Simulation summary

[harmonic transition-state theory on RPBE//rev-vdW-DF2] reaction N₂H₄* + Br* → NH₂NH* + HBr* on the W(110) surface (remark: a lower path, on which other bonds change too, may exist): log10 of the forward rate constant in s⁻¹ (200 °C, per site at unit coverages) = -6.9, log10 of the forward rate constant in s⁻¹ (300 °C, per site at unit coverages) = -3.2, log10 of the forward rate constant in s⁻¹ (400 °C, per site at unit coverages) = -0.6, log10 of the backward rate constant in s⁻¹ (300 °C, per site at unit coverages) = 4.7
[harmonic transition-state theory on r2SCAN+rVV10//rev-vdW-DF2] CHC* dissociation into CH* and C* on the Co/Si-terminated CoSi₂(110) surface (remark: the same calculation in rev-vdW-DF2 missed its lab check on barriers): log10 of the forward rate constant in s⁻¹ (200 °C) = -6.7, log10 of the forward rate constant in s⁻¹ (300 °C) = -3.3, log10 of the forward rate constant in s⁻¹ (400 °C) = -0.8, log10 of the backward rate constant in s⁻¹ (300 °C, per site at unit coverages) = -3.5
[harmonic transition-state theory on optB88-vdW//rev-vdW-DF2] reaction Al(N(CH3)2)(Cp)* → Al(Cp)* + N(CH3)2* on Al-terminated Al3Ti(110) (remark: the same calculation in rev-vdW-DF2 missed its lab check on barriers): log10 of the forward rate constant in s⁻¹ (200 °C) = 3.4, log10 of the forward rate constant in s⁻¹ (300 °C) = 5.2, log10 of the forward rate constant in s⁻¹ (400 °C) = 6.4, log10 of the backward rate constant in s⁻¹ (300 °C, per site at unit coverages) = 6.9
[harmonic transition-state theory on RPBE//rev-vdW-DF2] splitting of chemisorbed CH₃N(CH₂)CH₂ into adsorbed CH₃N(CH)CH₂ and a hydrogen adatom on Al-terminated RuAl(100): log10 of the forward rate constant in s⁻¹ (200 °C) = 4.2, log10 of the forward rate constant in s⁻¹ (300 °C) = 5.9, log10 of the forward rate constant in s⁻¹ (400 °C) = 7.1, log10 of the backward rate constant in s⁻¹ (300 °C, per site at unit coverages) = 11.4
[harmonic transition-state theory on r2SCAN+rVV10//rev-vdW-DF2] surface reaction Rh(C₂H₄)₂_ads → Rh(C₂H₄)_ads + C₂H₄_ads at the Al/Rh-terminated (110) surface of RhAl (remark: the same calculation in rev-vdW-DF2 missed its lab check on barriers): log10 of the forward rate constant in s⁻¹ (200 °C) = 0.6, log10 of the forward rate constant in s⁻¹ (300 °C) = 2.7, log10 of the forward rate constant in s⁻¹ (400 °C) = 4.1, log10 of the backward rate constant in s⁻¹ (300 °C, per site at unit coverages) = 2.1
[harmonic transition-state theory on rev-vdW-DF2] splitting of chemisorbed HCN into adsorbed CH and a nitrogen adatom on Si-terminated NbSi₂(10-12) (remark: this method missed its lab check on barriers; the barrier may be far too high, as the path may not begin at the reactant's lowest pose): log10 of the forward rate constant in s⁻¹ (200 °C) = 4.0, log10 of the forward rate constant in s⁻¹ (300 °C) = 5.7, log10 of the forward rate constant in s⁻¹ (400 °C) = 6.8, log10 of the reaction probability per collision from the gas (300 °C) = 0.0
[harmonic transition-state theory on optB88-vdW//rev-vdW-DF2] the reaction CNH* → NH* + C* on Al/Sc-terminated Al3Sc(111) (remark: the same calculation in rev-vdW-DF2 missed its lab check on barriers): log10 of the forward rate constant in s⁻¹ (200 °C) = 10.4, log10 of the forward rate constant in s⁻¹ (300 °C) = 10.9, log10 of the forward rate constant in s⁻¹ (400 °C) = 11.2
[harmonic transition-state theory on rev-vdW-DF2] the reaction CH3N* → CH2N* + H* on Cu(111) (remark: this method missed its lab check on barriers): log10 of the forward rate constant in s⁻¹ (200 °C) = 2.7, log10 of the forward rate constant in s⁻¹ (300 °C) = 4.5, log10 of the forward rate constant in s⁻¹ (400 °C) = 5.7, log10 of the backward rate constant in s⁻¹ (300 °C, per site at unit coverages) = 5.8
[harmonic transition-state theory on r2SCAN+rVV10//rev-vdW-DF2] reaction OH* → H* + O* on Sc/Si-terminated ScSi(010) (axes c < a < b) (remark: the same calculation in rev-vdW-DF2 missed its lab check on barriers; the program warned about an electronic state): log10 of the forward rate constant in s⁻¹ (200 °C) = 0.8, log10 of the forward rate constant in s⁻¹ (300 °C) = 3.0, log10 of the forward rate constant in s⁻¹ (400 °C) = 4.5, log10 of the backward rate constant in s⁻¹ (300 °C, per site at unit coverages) = 1.4
[harmonic transition-state theory on RPBE//rev-vdW-DF2] the reaction NH* + O* → OH* + N* on Co/Si-terminated CoSi(100): log10 of the forward rate constant in s⁻¹ (200 °C, per site at unit coverages) = 3.8, log10 of the forward rate constant in s⁻¹ (300 °C, per site at unit coverages) = 5.4, log10 of the forward rate constant in s⁻¹ (400 °C, per site at unit coverages) = 6.6, log10 of the backward rate constant in s⁻¹ (300 °C, per site at unit coverages) = 7.5
[harmonic transition-state theory on r2SCAN+rVV10//rev-vdW-DF2] HCl(ads) → Cl(ads) + H(ads) on Mo(110) with 8.0 Cl atoms per nm² preadsorbed, surface cell area 1.12 nm² (remark: the same calculation in rev-vdW-DF2 missed its lab check on clean surfaces' barriers; the layer rearranges into a higher form than its reference, and a lower one may exist; the saddle is mainly another motion than the bond's breaking): log10 of the forward rate constant in s⁻¹ (200 °C) = 6.5, log10 of the forward rate constant in s⁻¹ (300 °C) = 7.4, log10 of the forward rate constant in s⁻¹ (400 °C) = 8.0, log10 of the backward rate constant in s⁻¹ (300 °C, per site at unit coverages) = -4.0
[harmonic transition-state theory on RPBE//rev-vdW-DF2] surface reaction Al(CH₃)F_ads → AlF_ads + CH₃_ads at the Al/Ni-terminated (110) surface of NiAl: log10 of the forward rate constant in s⁻¹ (200 °C) = 1.6, log10 of the forward rate constant in s⁻¹ (300 °C) = 3.4, log10 of the forward rate constant in s⁻¹ (400 °C) = 4.7, log10 of the backward rate constant in s⁻¹ (300 °C, per site at unit coverages) = 11.5
[harmonic transition-state theory on RPBE//rev-vdW-DF2] the reaction cyclo[CH(SiCl3)CHCHCHCH]* → (Cp)* + SiCl3* on Si-terminated hexagonal MoSi2(10-11): log10 of the forward rate constant in s⁻¹ (200 °C) = -8.5, log10 of the forward rate constant in s⁻¹ (300 °C) = -4.5, log10 of the forward rate constant in s⁻¹ (400 °C) = -1.8, log10 of the backward rate constant in s⁻¹ (300 °C, per site at unit coverages) = -1.8, log10 of the reaction probability per collision from the gas (300 °C) = -21.9
[harmonic transition-state theory on RPBE//rev-vdW-DF2] splitting of chemisorbed AlH(CH₃)₂Cl into adsorbed AlH(CH₃)₂ and a chlorine adatom on Al-terminated Al₃Ta(110): log10 of the forward rate constant in s⁻¹ (200 °C) = 4.2, log10 of the forward rate constant in s⁻¹ (300 °C) = 5.5, log10 of the forward rate constant in s⁻¹ (400 °C) = 6.5, log10 of the backward rate constant in s⁻¹ (300 °C, per site at unit coverages) = 6.5
[harmonic transition-state theory on r2SCAN+rVV10//rev-vdW-DF2] surface step Ni(CH₂CHCH₂)₂* + H* → Ni(CH₂CHCH₂)* + CH₃CHCH₂* on the Ni/Si-terminated (111) face of NiSi (remark: the same calculation in rev-vdW-DF2 missed its lab check on barriers; a much lower path may exist): log10 of the forward rate constant in s⁻¹ (200 °C, per site at unit coverages) = -5.1, log10 of the forward rate constant in s⁻¹ (300 °C, per site at unit coverages) = -1.9, log10 of the forward rate constant in s⁻¹ (400 °C, per site at unit coverages) = 0.4, log10 of the backward rate constant in s⁻¹ (300 °C, per site at unit coverages) = -10.6
[harmonic transition-state theory on rev-vdW-DF2] reaction CH₃NH* → CH₃* + NH* on Ni-terminated δ-Ni₂Si(100) (axes b < a < c) (remark: this method missed its lab check on barriers): log10 of the forward rate constant in s⁻¹ (200 °C) = -3.6, log10 of the forward rate constant in s⁻¹ (300 °C) = -0.6, log10 of the forward rate constant in s⁻¹ (400 °C) = 1.5, log10 of the backward rate constant in s⁻¹ (300 °C, per site at unit coverages) = 1.3
[harmonic transition-state theory on rev-vdW-DF2] dissociation of adsorbed CH₃NC into adsorbed CH₂NC and adsorbed H on the Ru/Si-terminated (110) surface of CsCl-type RuSi (remark: this method missed its lab check on barriers): log10 of the forward rate constant in s⁻¹ (200 °C) = -1.8, log10 of the forward rate constant in s⁻¹ (300 °C) = 0.3, log10 of the forward rate constant in s⁻¹ (400 °C) = 1.8, log10 of the backward rate constant in s⁻¹ (300 °C, per site at unit coverages) = 7.8
[harmonic transition-state theory on optB88-vdW//rev-vdW-DF2] reaction Ru(cymene)* + O* → Ru(cyclo[C(CH(CH3)2)CHCHC(CH2)CHCH])* + OH* on Ru(0001), cymene: p-cymene (remark: the same calculation in rev-vdW-DF2 missed its lab check on barriers; no saddle, and the path may rise further): log10 of the forward rate constant in s⁻¹ (200 °C, per site at unit coverages) = -2.1, log10 of the forward rate constant in s⁻¹ (300 °C, per site at unit coverages) = 0.4, log10 of the forward rate constant in s⁻¹ (400 °C, per site at unit coverages) = 2.2, log10 of the backward rate constant in s⁻¹ (300 °C, per site at unit coverages) = 4.2
[harmonic transition-state theory on r2SCAN+rVV10//rev-vdW-DF2] reaction Si2* → 2 Si* on Si-terminated Mo3Si(110) (remark: the same calculation in rev-vdW-DF2 missed its lab check on barriers): log10 of the forward rate constant in s⁻¹ (200 °C) = 7.2, log10 of the forward rate constant in s⁻¹ (300 °C) = 8.2, log10 of the forward rate constant in s⁻¹ (400 °C) = 8.9, log10 of the backward rate constant in s⁻¹ (300 °C, per site at unit coverages) = 8.5
[harmonic transition-state theory on r2SCAN+rVV10//rev-vdW-DF2] *SiI₃CH₃ → *CH₃ + *SiI₃ on the Si-terminated (112) facet of tetragonal-phase WSi₂ (remark: the same calculation in rev-vdW-DF2 missed its lab check on barriers; only an estimate, as no saddle converged): log10 of the forward rate constant in s⁻¹ (200 °C) = -1.7, log10 of the forward rate constant in s⁻¹ (300 °C) = 1.0, log10 of the forward rate constant in s⁻¹ (400 °C) = 2.9, log10 of the backward rate constant in s⁻¹ (300 °C, per site at unit coverages) = -12.0, log10 of the reaction probability per collision from the gas (300 °C) = -9.8
[harmonic transition-state theory on optB88-vdW//rev-vdW-DF2] reaction CHCHC(O)CHCC* + O* → CCHC(O)CHCC* + OH* on the Rh(211) surface (remark: the same calculation in rev-vdW-DF2 missed its lab check on barriers): log10 of the forward rate constant in s⁻¹ (200 °C, per site at unit coverages) = -0.5, log10 of the forward rate constant in s⁻¹ (300 °C, per site at unit coverages) = 1.8, log10 of the forward rate constant in s⁻¹ (400 °C, per site at unit coverages) = 3.4, log10 of the backward rate constant in s⁻¹ (300 °C, per site at unit coverages) = -1.5
[harmonic transition-state theory on optB88-vdW//rev-vdW-DF2] transfer of one I atom from adsorbed cyclo[CH(SiI)CHCHCHCH] to the surface, giving cyclo[CH(Si)CHCHCHCH]*, on the silicon-terminated (111) facet of NiSi₂ (remark: the same calculation in rev-vdW-DF2 missed its lab check on barriers): log10 of the forward rate constant in s⁻¹ (200 °C) = 10.8, log10 of the forward rate constant in s⁻¹ (300 °C) = 11.1, log10 of the forward rate constant in s⁻¹ (400 °C) = 11.3, log10 of the backward rate constant in s⁻¹ (300 °C, per site at unit coverages) = 10.7
[harmonic transition-state theory on optB88-vdW//rev-vdW-DF2] the reaction CH3C(O)CHCCH* → CH3CCHCCH* + O* on Al/Ir-terminated IrAl(110) (remark: the same calculation in rev-vdW-DF2 missed its lab check on barriers): log10 of the forward rate constant in s⁻¹ (200 °C) = 1.7, log10 of the forward rate constant in s⁻¹ (300 °C) = 3.6, log10 of the forward rate constant in s⁻¹ (400 °C) = 4.9, log10 of the backward rate constant in s⁻¹ (300 °C, per site at unit coverages) = 3.7
[harmonic transition-state theory on r2SCAN+rVV10//rev-vdW-DF2] SiCl_ad → Cl_ad + Si_ad on the Si termination of C54-TiSi₂(111) (remark: the same calculation in rev-vdW-DF2 missed its lab check on barriers): log10 of the forward rate constant in s⁻¹ (200 °C) = 7.1, log10 of the forward rate constant in s⁻¹ (300 °C) = 8.1, log10 of the forward rate constant in s⁻¹ (400 °C) = 8.8
[harmonic transition-state theory on RPBE//rev-vdW-DF2] the reaction Ti(CH3)Cl3* → Ti(CH2)Cl3* + H* on N/Ti-terminated TiN(100): log10 of the forward rate constant in s⁻¹ (200 °C) = -1.5, log10 of the forward rate constant in s⁻¹ (300 °C) = 0.9, log10 of the forward rate constant in s⁻¹ (400 °C) = 2.7, log10 of the backward rate constant in s⁻¹ (300 °C, per site at unit coverages) = 8.4, log10 of the reaction probability per collision from the gas (300 °C) = -4.5
[harmonic transition-state theory on optB88-vdW//rev-vdW-DF2] elementary step Ta(NH₃)Cl₄(ad) → TaCl₄(ad) + NH₃(ad) on ε-TaN(10-11) terminated by N atoms (remark: the same calculation in rev-vdW-DF2 missed its lab check on barriers): log10 of the forward rate constant in s⁻¹ (200 °C) = 3.0, log10 of the forward rate constant in s⁻¹ (300 °C) = 4.8, log10 of the forward rate constant in s⁻¹ (400 °C) = 6.2, log10 of the backward rate constant in s⁻¹ (300 °C, per site at unit coverages) = -3.1
[harmonic transition-state theory on rev-vdW-DF2] the reaction NH* → H* + N* on Ir(111) (remark: this method missed its lab check on barriers): log10 of the forward rate constant in s⁻¹ (200 °C) = 2.1, log10 of the forward rate constant in s⁻¹ (300 °C) = 4.1, log10 of the forward rate constant in s⁻¹ (400 °C) = 5.5, log10 of the backward rate constant in s⁻¹ (300 °C, per site at unit coverages) = 4.6
[harmonic transition-state theory on rev-vdW-DF2] dissociation of adsorbed CH₃OH into CH₃O* and H* on Al-terminated θ-CuAl₂(001) (remark: this method missed its lab check on barriers): log10 of the forward rate constant in s⁻¹ (200 °C) = 11.3, log10 of the forward rate constant in s⁻¹ (300 °C) = 11.6, log10 of the forward rate constant in s⁻¹ (400 °C) = 11.8, log10 of the backward rate constant in s⁻¹ (300 °C, per site at unit coverages) = 2.2, log10 of the reaction probability per collision from the gas (300 °C) = 0.0
[harmonic transition-state theory on rev-vdW-DF2] dissociation step *CH₂CNC → *CH₂C + *CN on the (111) facet of Ni (remark: this method missed its lab check on barriers): log10 of the forward rate constant in s⁻¹ (200 °C) = 9.3, log10 of the forward rate constant in s⁻¹ (300 °C) = 10.0, log10 of the forward rate constant in s⁻¹ (400 °C) = 10.6, log10 of the backward rate constant in s⁻¹ (300 °C, per site at unit coverages) = 4.2
[harmonic transition-state theory on optB88-vdW//rev-vdW-DF2] O* + HI* → I* + OH* on Co(0001) (remark: the same calculation in rev-vdW-DF2 missed its lab check on barriers; no saddle, as the path falls straight to the products): log10 of the forward rate constant in s⁻¹ (200 °C, per site at unit coverages) = 12.6, log10 of the forward rate constant in s⁻¹ (300 °C, per site at unit coverages) = 12.6, log10 of the forward rate constant in s⁻¹ (400 °C, per site at unit coverages) = 12.6, log10 of the backward rate constant in s⁻¹ (300 °C, per site at unit coverages) = -1.5
[harmonic transition-state theory on RPBE//rev-vdW-DF2] SiF₃N(CH₃)₂* → N(CH₃)₂* + SiF₃* on Si-terminated IrSi(011) (b < a < c) (remark: the reactant is unbound in this method, so this means little): log10 of the forward rate constant in s⁻¹ (200 °C) = 7.8, log10 of the forward rate constant in s⁻¹ (300 °C) = 8.5, log10 of the forward rate constant in s⁻¹ (400 °C) = 9.0
[harmonic transition-state theory on rev-vdW-DF2] splitting of chemisorbed SiBrI₂ into adsorbed SiBrI and an iodine adatom on Si-terminated TaSi₂(10-12) (remark: this method missed its lab check on barriers): log10 of the forward rate constant in s⁻¹ (200 °C) = 11.7, log10 of the forward rate constant in s⁻¹ (300 °C) = 11.8, log10 of the forward rate constant in s⁻¹ (400 °C) = 11.9